DFT results

- B1 lead sulfide, +1% uniaxial strain along [110], other dimensions held: DFT-LDA strain-induced change in total energy 0.709 meV atom⁻¹, uniaxial stress (tension positive) 1.066 GPa
- tetragonal Si4C3Ge (I-42m, #121), +1% uniaxial strain along [110], other dimensions held: r2SCAN meta-GGA strain-induced change in total energy 1.438 meV atom⁻¹, uniaxial stress (tension positive) 3.724 GPa